With LDA, we obtain for Sn3S5Se (R3) a bulk modulus B of 41 GPa.
With HSE12s, we obtain for Cd3HgS3Se (Pm) a bulk modulus B of 58 GPa.